- α-Sb₂Te₃, neutral Sbᵢ center, 35-atom simulation cell, Sb-rich chemical potentials: rev-vdW-DF2 (remark: doubtful) formation energy 2.04 eV
- trigonal MoWTaP₃ (#156), neutral v_Ta center, 24 atoms per supercell, pure elements as reference: optB88-vdW (remark: doubtful: it includes the strain energy of another functional's geometry) formation energy 2.25 eV